Hf5ZrN4O6 (Cm), F substituting for O (site 2 of 6), 8.33% F by WC (remark: doubtful) -> net spin moment of the cell 0.118 μB, largest spin moment on one atom 0.033 μB